{"formula": "Mg5ZnO6", "sg": "Cmmm", "case": "(010) surface, 19.0 Å film", "xc": "PBE+D3(BJ)", "remark": "doubtful: it includes the strain energy of another functional's geometry", "surface energy [J m-2]": 1.3}
{"formula": "L10 NiPt", "sg": "P4/mmm", "case": "(110) surface, 11.5 Å film", "xc": "GGA-PBE", "surface energy [J m-2]": 2.0}
{"formula": "SiPb(11-20) slab", "sg": "No. 186", "case": "t_film = 4.4 Å", "xc": "PBE+D3(BJ)", "remark": "doubtful: it includes the strain energy of another functional's geometry", "surface energy [J m-2]": 0.7}
{"formula": "MgCuAl₂(001) slab", "sg": "No. 63", "case": "t_film = 3.5 Å", "xc": "r²SCAN", "surface energy [J m-2]": 1.6}
{"formula": "rock-salt InN(001) slab", "case": "t_film = 9.3 Å", "xc": "WC", "remark": "doubtful: it includes the strain energy of another functional's geometry", "surface energy [J m-2]": 0.9}
{"formula": "TiNbO₄(100) slab", "sg": "No. 119", "case": "t_film = 7.8 Å", "xc": "GGA-PBEsol", "surface energy [J m-2]": 0.7}
{"formula": "Sc₂CS(11-20) slab", "sg": "No. 156", "case": "t_film = 5.6 Å", "xc": "r2SCAN+rVV10", "remark": "doubtful: it includes the strain energy of another functional's geometry", "surface energy [J m-2]": 1.1}
{"formula": "ordered Ga₀.₅Al₀.₅P(11-20) slab", "sg": "No. 156", "case": "t_film = 5.8 Å", "xc": "GGA-PBE", "surface energy [J m-2]": 0.8}